When orthorhombic Ti₅W in Cmmm is calculated with r²SCAN, the crystallographic density Dx is 6.89 g/cc, the energy above the convex hull of competing phases is 86 meV per atom, the cohesive energy is 5.16 eV per atom and the DOS at EF is 1.27 per eV per atom.